Simulation summary

formula  system  functional  remark  bulk modulus (Voigt–Reuss–Hill average) [GPa]  GH [GPa]
(Ba, Ta) co-doped monoclinic ZrO2 (P21/c) with 6.25% Ba and 12.5% Ta on the cation sites  stress-free, Zr26Ta4Ba2O64 SQS supercell, one configuration  r2SCAN+rVV10  not checked against measurements  140  74
Pca2₁ Hf0.25Zr0.75O2 with 6.25% Ga on cation sites, compensated by vacancies on 1.56% of O sites  stress-free, Zr23Hf7Ga2O63 SQS supercell, one configuration  r2SCAN meta-GGA  not checked against measurements  193  89
polar orthorhombic (space group No. 29) Hf0.5Zr0.5O2 with Sr on 3.12% of cation sites, compensating V_O on 1.56% and uncompensated V_O on 1.56% of O sites  stress-free, Zr16Hf15SrO62 SQS supercell, one configuration  HSE06 hybrid DFT  not checked against measurements  201  100
monoclinic Hf0.75Zr0.25O2, space group P21/c, with Si substituted on 3.12% of the cation sublattice  stress-free, Hf23Zr8SiO64 SQS supercell, one configuration  r2SCAN+rVV10  not checked against measurements  195  92
Pca2₁ Hf0.5Zr0.5O2 with 6.25% Tb on cation sites, compensated by vacancies on 1.56% of O sites  stress-free, Hf15Zr15Tb2O63 SQS supercell, one configuration  DFT (PBEsol)  not checked against measurements  207  99
Pca2₁ Hf0.75Zr0.25O2 with 6.25% Al on cation sites, compensated by vacancies on 1.56% of O sites  stress-free, Hf23Zr7Al2O63 SQS supercell, one configuration  DFT (PBEsol)  not checked against measurements  194  87
polar orthorhombic (Pca21) ZrO2 with Ba on 3.12% of the cation sites and Mo on 3.12% of the cation sites  stress-free, one quasi-random Zr30BaMoO64 cell  r2SCAN meta-GGA  not checked against measurements; uncertain, as one strain is very soft  143  84
polar orthorhombic (Pca21) HfO2 with Si on 6.25% of the cation sites and Ti on 6.25% of the cation sites  stress-free, Hf28Si2Ti2O64 SQS supercell, one configuration  DFT-LDA  not checked against measurements; the polar phase is strongly distorted; uncertain, as one strain is very soft  160  71
tetragonal (P42/nmc) ZrO2 with Ca on 3.12% of the cation sites and W on 3.12% of the cation sites  stress-free, one quasi-random Zr30CaWO64 cell  r2SCAN+rVV10  not checked against measurements  153  51
polar Pca2₁ phase of HfO2 doped with C on 3.12% of anion sites and compensated by vacancies on 3.12% of O sites  fully relaxed Hf32C2O60 supercell  r2SCAN meta-GGA  not checked against measurements  220  109